Simulation summary

[HSE] tetragonal Mg4RhCd (P4/mmm, tetragonal): computed band gap E_g = 0.0 eV
[r2SCAN+D3(BJ)] Zr3C2As (P63/mmc): enthalpy of formation = -1.2 eV atom⁻¹
[PET-MAD-S 1.6 (machine-learned potential)] KYPo2 (P63/mmc): volume = 38 Å³ per atom
[TM] ReFeB2 (Amm2): D(E) averaged from about 0.2 eV below to about 0.2 eV above E_F = 0.552 states/eV per atom, average Fermi velocity = 3.581 10⁵ m/s, spin polarization ratio near the Fermi energy = -33.59 %, highest spin magnetic moment among all atomic sites = 1.563 μB